First-principles data

gas-phase electron–TiCl3(NCO) collision process yielding the TiCl2(NCO)⁺ fragment ion, a neutral Cl atom and 2 free electrons
functional: CCSD(T)//ωB97X-D3(BJ)
remark: not checked against measurements; some of this molecule's thresholds have a large triples correction
thermodynamic threshold energy at 0 K: 12.59 eV

wurtzite GaN, iron dopant on a gallium site complexed with an arsenic dopant on a nitrogen site, most favourable atomic arrangement for each defect charge
functional: HSE06 hybrid DFT
remark: not checked against measurements
ΔV_rel (q = -1, EF = EV): 18.7 Å3
relaxation volume of the defect with charge -1, electron chemical potential at the CBM: 12.6 Å3
formation energy shift per percent of tensile biaxial (001) strain, q = -1, at EF = EV: -353 meV/%
strain derivative of the defect formation energy for uniaxial stress along [100] (tensile strain positive), charge state -1, EF at the VBM, minimum over defect orientations: -127 meV/%
max. dE_f/dε over orientations (uniaxial stress ∥ [100], tensile ε > 0, q = -1, EF = E_VBM): -116 meV/%

hydroxylated α-Al2O3(0001) with 15.3 bridging OH per nm², reaction O-H* + TaF5 → O-TaF4* + HF (first ligand exchange), lateral cell size 1.37 nm²
functional: r2SCAN+rVV10
E_HOMO (slab, vs. vacuum, after reaction, any gas product removed): -6.89 eV
lowest unoccupied energy level of the product slab with respect to vacuum, without any gaseous by-product: -1.82 eV
reaction-induced change in the cell's outward surface dipole, with any gaseous byproduct removed, relative to the surface before the step: -1.00 e Å

atomic Cl adsorbed on Si-terminated CoSi2(111) precovered with 1.3 iPr-amd per nm², 1.49 nm² cell, iPr-amd: N,N'-diisopropylacetamidinate
functional: rev-vdW-DF2
net QTAIM charge on the adsorbate: -0.74 e
adsorbate-induced work function change: 0.17 eV
highest harmonic wavenumber of the adsorbate: 253 cm⁻¹

P_C associated with H near the interface of SiO2 on 4H-SiC(11-20), 2.1 Å into the 4H-SiC from interface 1
functional: r2SCAN meta-GGA
remark: one site in one model; a metastable level in HSE06; its depth differs with its charge; the same calculation in HSE06 missed its lab check
+1/0 CTL referenced to the 4H-SiC VBM: 0.49 eV

decomposition of surface-bound N2O to surface-bound N2 and O on Mo(110) with 4.5 coadsorbed N(CH3)2 per nm², lateral cell area: 1.12 nm²
functional: harmonic transition-state theory on RPBE//rev-vdW-DF2
remark: an adsorbed state may be short-lived; it may split as it lands; the barrier may be far too high, as the path may not begin at the reactant's lowest pose; the barrier may be far too high, as the top wasn't joined to the reactant; no saddle, as the path falls straight to the products
log10 of the forward rate constant in s⁻¹ at 200 °C: 8.0
log10 of the forward rate constant in s⁻¹ at 300 °C: 8.8
log10 of the forward rate constant in s⁻¹ at 400 °C: 9.4

the gas-phase dissociative ionization e⁻ + SiCl3(NMe2) → SiCl3 + NMe2⁺ (rearranged) + 2 e⁻
functional: B2GP-PLYP-D3(BJ)//ωB97X-D3(BJ)
remark: not checked against measurements
thermodynamic threshold energy at 0 K: 9.89 eV

amorphous mixed oxide of indium, gallium and zinc in the atomic proportions 2:1:3, In atom (bonded to 5 O at 2.10 to 2.28 Å), pristine, quenched model 4
functional: r2SCAN with semicore states
remark: such values missed their lab check, which had only other elements; a learned potential made the glass
¹¹⁵In NMR quadrupolar coupling parameter C_Q: 303 MHz

4H-SiC, beryllium dopant on a silicon site complexed with an aluminum dopant on a silicon site, 4H polytype, charge -1, spin 1, on the hexagonal site of Si and the hexagonal site of Si, about C1 symmetry, nucleus: Be with 3 C at 1.78 to 1.90 Å, part of the defect, 2.19 Å from the atom with the most spin
functional: PBEsol on HSE06 geometries
remark: the ground state is unsure; the sign means little, as η is near 1
CQ(⁹Be): -1.07 MHz

amorphous In-Ga oxide (In:Ga = 1:2), In atom (with a share of the trapped electrons; neighbours O at 2.09, 2.14 and 2.22 Å; nearest metal In at 2.83 Å; 1.82 Å from the defect) at an O vacancy holding one H (charge -1; as H on metal; the missing O was bonded to 2 In and 2 Ga; nearest metals In at 1.8 Å, Ga at 2.0 Å, In at 2.1 Å, Ga at 2.5 Å and Ga at 3.7 Å)
functional: r2SCAN meta-GGA
remark: such values missed their lab check, which had only other elements; a learned potential made the glass; metals trap two of the electrons, and in HSE06 such forms are almost never as stable as charge +1
¹¹⁵In NMR quadrupolar coupling parameter C_Q: -304 MHz
asymmetry ηQ of the quadrupole coupling tensor: 0.89

ferroelectric TaLiO3, bismuth dopant on a lithium site, chemical potentials referenced to the elemental phases
functional: HSE06 hybrid DFT
remark: not checked against measurements
defect formation energy at mid-gap: 3.03 eV
lowest-formation-energy charge state at midgap: 2 e
E_f(q = +4, EF = E_VBM): -5.94 eV
E_f(q = +2, EF = E_VBM): -2.40 eV

hydroxylated α-cristobalite SiO2(101) with 4.9 single silanols per nm², reaction O-Sb(OEt)2* + H2O → O-Sb(OH)(OEt)* + EtOH (co-reactant's ligand exchange; following O-H* + Sb(OEt)3 → O-Sb(OEt)2* + EtOH; the grafted Sb is bonded to one O of the surface), lateral cell area of 1.63 nm²
functional: ωB97M-V//r2SCAN+rVV10 with a CCSD(T) cluster correction
remark: not checked against measurements
energy of adsorption before reaction, with negative values for bound states: -0.71 eV
net reaction energy including product desorption, from separated reactants to separated products: 0.31 eV
energy change from separated reactants to products still adsorbed on the surface: 0.22 eV
desorption energy of the volatile product: 0.09 eV

H3O⁺-assisted Ge–O bond scission of Ge(OH)3-OH by aqueous HF, associative route in 1 M pre-associated etchant with 3 extra explicit solvent waters
functional: PBE0-D3(BJ)/SMD//B3LYP-D4
remark: this method missed its lab check
log10 of the per-bond transition state theory rate in s⁻¹ at 25 °C with 1 M preformed etchant complex: 6.5

H-terminated Si(100)-(2×1) (one H per dimer atom) after addition of 5.1 HCl per nm², recoil ejection of Cl from the surface, 4.585 eV primary knock-on atom Cl in the topmost position, 1 Cl–Si bond to the slab, directed along the normal toward vacuum, 1.18 nm² cell, 0 K, one simulation
functional: r2SCAN molecular dynamics
ΔE_pot at 297.62 fs: 3.37 eV
ΔE_pot at 471.42 fs: 3.82 eV

pre-reaction complex of the gas-phase abstraction Al(N(CH3)2)3 + Br → Al(CH3NCH2)(N(CH3)2)2 + HBr, doublet state
functional: PBE0-D3(BJ)//ωB97X-D3(BJ)
remark: not checked against measurements
298 K enthalpy referenced to the isolated reactants: -219.7 kJ/mol

AlN(0001) with 75% OH and 25% H2O on the top-layer Al sites, surface O atom (bonded to H and Al, and to Zr of the adsorbate; donating an H bond to O; level with the adsorbate-free surface's top heavy atom; one of 3 alike) beside intact adsorbed ZrCl4, surface coverage 1.00 nm⁻²
functional: r2SCAN ΔSCF on r2SCAN+rVV10 geometries
remark: its lab check passed, but had no case like this; the slab has an unscreened polarization field; the surface is metastable, as it has a lower form; partly dissociated, with a bond stretched by over 18%; the slab's own field lowers the top's lines by roughly 0.55 eV against the substrate's; a bond of the surface opens
EB(O 1s) (adsorbate-free surface E_vac = 0, calibrated to one experimental line): 536.49 eV

distorted, bare (100) slab of cubic TaN, C atom (bonded to H, N and 2 C; one of 2 alike) of intact adsorbed SiH3(NiPr2), surface coverage 0.65 nm⁻²
functional: r2SCAN+rVV10
remark: the thin slab distorts; the surface is metastable, as it has a lower form; at best metastable, as a reacted form is lower
C–H bond length: 1.09 Å
C–N bond length: 1.49 Å
lower end of the C–C bond-length range: 1.52 Å
max. C-C bond distance: 1.53 Å
height above the topmost non-hydrogen atom of the adsorbate-free surface: 2.9 Å

the transition state for diffusion of Cl into the Si-terminated PtSi(011) surface, axes b < a < c, 1.3 Cl atoms/nm², between its most stable site on the surface and that 2.37 to 4.73 Å deep
functional: rev-vdW-DF2
remark: the saddle leads to a state with a displaced host atom
Cl height above the topmost atoms of the clean surface: -2.49 Å
distance between Cl and the closest Si atom: 2.19 Å
distance between Cl and the closest Pt atom: 2.48 Å
QTAIM charge of Cl: -0.62 e

Ge(111), with one H on each top Ge atom, etch step (*Ge)2GeF2 + HF(g) + HF(g) → (*Ge)GeF3 + *GeH + HF(g) (HF breaking the Ge-Ge back bond, with a second HF as the proton's relay; once the site has reacted with 1 HF), 1.25 nm² cell
functional: RPBE//r2SCAN+rVV10
remark: r2SCAN+rVV10 missed its lab check on barriers; a lower path may exist
activation energy Ea with respect to the adsorbed reactant state: 2.60 eV
saddle-point energy relative to the separated-reactant asymptote: 2.20 eV
reverse barrier from the adsorbed products: 2.05 eV

tantalum nitride (Ta5N6) (P6_3/mcm), hydrogen interstitial defect, ground-state configuration, H in 1-fold N coordination, matrix N forced out of lattice positions, gaseous H2 as hydrogen reservoir
functional: r2SCAN+rVV10 on rescaled r2SCAN geometries
remark: not checked against measurements; the real crystal is probably full of vacancies, unlike this ideal one
solution energy without ZPE correction: 0.56 eV
solution energy with zero-point vibrational energy (ZPVE) evaluated at the r2SCAN level: 0.76 eV

the 180° domain wall on (11-20) in R3c LiNbO3, the Y wall, at -1% biaxial strain across the polar axis
functional: r2SCAN+rVV10
average lithium bond length within a domain: 2.111 Å
average niobium bond length within a domain: 2.001 Å
d_mean(Li) at the domain wall: 2.122 Å
d_mean(Nb) at the domain wall: 1.989 Å
average bond distance around Li in the transition state of domain-wall migration: 2.129 Å
average bond distance around Nb in the transition state of domain-wall migration: 1.989 Å

silicon-rich a-SiN:H ([H] = 13 at.%, cell composition Si52N56H16), reaction Si-H + NH3 → Si-NH2 + H2 of one molecule with one Si-H bond, at one 1.48 Å bond picked for a low transition state, with the attacked Si bonded to 1 H and 3 N, and the leaving H to 1 Si, in the product
functional: r2SCAN+rVV10
remark: the glass is a bond-switching model
net atomic charge on the attacked Si (Bader): 3.10 e
q_Bader(N of the molecule): -1.70 e

the reaction HfBr4(g) + 3 SiH3CH3(g) → HfSi(s) + 2 SiBr2(g) + 3 H2(g) + 3 CH4(g)
functional: r2SCAN+rVV10//rev-vdW-DF2
remark: this method missed its lab check, putting depositions too far uphill
ΔE_elec of reaction: 3.25 eV
free energy of reaction, ΔGr, at 200 °C and a partial pressure of 1 bar for each gas: 1.02 eV
free energy of reaction, ΔGr, at 300 °C and a partial pressure of 1 bar for each gas: 0.57 eV
free energy of reaction, ΔGr, at 400 °C and a partial pressure of 1 bar for each gas: 0.11 eV

gaseous VCl3(NiPr2), name: trichloro(diisopropylamido)vanadium
functional: B2GP-PLYP-D3(BJ)//ωB97X-D3(BJ)
remark: not checked against measurements; the double hybrid and the other functionals disagree; spin-contaminated; the ion is at best metastable
adiabatic ionization energy: 6.28 eV